Simulation summary

rhombohedral BaGe7P12 [R-3, no. 148], (11-20) face, terminated by a half layer of BaGe, with P beneath, from the bulk band edges by r²SCAN => ionisation energy 4.61 eV
tetragonal Fe6AlGe [P4/mmm, no. 123], (001) face, FeGe-terminated, with 2 Fe beneath and, on the other side, terminated by 2 Fe, with FeAl beneath by r²SCAN => γ_avg 2.07 J/m2, mean direction-averaged surface stress (tensile positive) 2.1 N/m
B2 WMo [Pm-3m, no. 221], (100) face, terminated by a half layer of Mo, with W beneath by r²SCAN => perpendicular relaxation of the outermost molybdenum atoms away from the slab's central plane -0.25 Å
orthorhombic Cr2SnTeO8 [Cmmm, no. 65], (100) face, terminated by 2 O, with Cr2SnTeO4 beneath, from the bulk band edges by r2SCAN+U => E_vac − E_CBM 4.83 eV
monoclinic Cu2CdIn2Se5 [Cm, no. 8] by r2SCAN+rVV10 => V/N 25.0 Å^3/atom
2H-WS2, Si_{S} defect by r2SCAN+rVV10 with HSE06 band edges => zero-phonon line (ZPL) for hole capture at q = -2 1.23 eV, relaxation energy E_rel (hole capture, initial charge -2) 0.16 eV, average vibrational quantum for hole capture by a center of charge -2 38 meV, lower limit on the Huang–Rhys factor for hole capture by a center of charge -2 4.1, classical activation barrier to radiationless hole capture at a centre of charge -2 1.85 eV, photoluminescence peak energy for radiative recombination of a valence-band hole with the defect in charge state -2 1.08 eV
Pb0.733La0.267Se [Fm-3m, no. 225], disordered solid solution by r2SCAN+rVV10 (remark: The cell didn't keep the structure that is given, since its atoms moved up to 0.9 Å from their sites and it was strained by 5%, so its values are those of a distorted form) => alloy mixing energy E_mix 20.0 meV atom⁻¹, interaction parameter of mixing Ω_mix 0.205 eV per shared site, ρ_calc 7.42 g/cc, relative volume of mixing ΔV_mix/V_Vegard 4.9 %
cubic La6Mg23Sb [Fm-3m, no. 225], (100) face, terminated by 4 Mg, with La beneath and, on the other side, terminated by 4 Mg, with La4Mg3Sb beneath by r²SCAN => γ_avg 0.92 J/m2, mean direction-averaged surface stress (tensile positive) 0.2 N/m